First-principles data

rhombohedral Hf3Co8Cu (11-26) (R3m, no. 160); r²SCAN; surface energy per unit area: 2.5 J/m²
orthorhombic YTa2N4 (110) (Cmcm, no. 63); r²SCAN; surface energy per unit area: 1.7 J/m²
Ag2CdZn3Ga2S8 (P1), (011) surface; r²SCAN; surface energy per unit area: 0.4 J/m²
Mg2Ag6Ga3 (P-1), (012) surface; r²SCAN; surface energy per unit area: 0.8 J/m²
orthorhombic Hf2CuGe4 (010) (Cmcm, no. 63); r²SCAN; surface energy per unit area: 1.3 J/m²
CaIn2P2 (P63/mmc), (10-11) surface; r²SCAN (remark: may be polar); surface energy per unit area: 0.8 J/m²
tetragonal MnCoAl (001) (I4mm, no. 107); r²SCAN; surface energy per unit area: 1.6 J/m²
orthorhombic Cu16Cd8Sn7ReTe16S16 (001) (Fmm2, no. 42); r2SCAN+rVV10; surface energy per unit area: 0.5 J/m²
tetragonal Ba8Ag7InTe8F8 (112) (I-4m2, no. 119); r2SCAN+rVV10; surface energy per unit area: 0.6 J/m²
tetragonal AgCuZnSnTe4 (102) (I-4, no. 82); r2SCAN+rVV10; surface energy per unit area: 0.5 J/m²
cubic Ag3Sn2Si3P6 (111) (I-43m, no. 217); r²SCAN (remark: may be polar); surface energy per unit area: 1.0 J/m²
monoclinic C2H6N4S2 (10-1) (C2/c, no. 15); r2SCAN+rVV10; surface energy per unit area: 0.2 J/m²
cubic ScCu4Sn (100) (F-43m, no. 216); r²SCAN; surface energy per unit area: 1.3 J/m²
triclinic Bi8Al7Cr(BO3)16 (01-1) (P1, no. 1); r²SCAN (remark: perhaps lowered by a distortion); surface energy per unit area: 1.0 J/m²
monoclinic Ta2Nb5W5 (001) (C2/m, no. 12); r²SCAN; surface energy per unit area: 2.7 J/m²
hexagonal NdVGe3 (21-30) (P6_3/mmc, no. 194); r²SCAN; surface energy per unit area: 1.2 J/m²
In2Te (P-3m1), (10-10) surface; r²SCAN; surface energy per unit area: 0.2 J/m²
RhSbSe (P213), (110) surface; r2SCAN+rVV10; surface energy per unit area: 1.5 J/m²
tetragonal Ni3Pt4Ga (112) (I4/mmm, no. 139); r²SCAN; surface energy per unit area: 1.9 J/m²
Ir2ZnSi (P4/mmm), (101) surface; r²SCAN; surface energy per unit area: 1.7 J/m²
orthorhombic Ba2SnSb3 (101) (Pnma, no. 62); r2SCAN+rVV10; surface energy per unit area: 0.5 J/m²
Ag16BiIn15Se16S16 (C2), (20-3) surface; r²SCAN; surface energy per unit area: 0.4 J/m²
rhombohedral Cs2Na2Bi (0001) (R-3m, no. 166); r2SCAN+rVV10; surface energy per unit area: 0.1 J/m²
tetragonal Ag2MgGeS4 (211) (I-4, no. 82); r2SCAN+rVV10; surface energy per unit area: 0.6 J/m²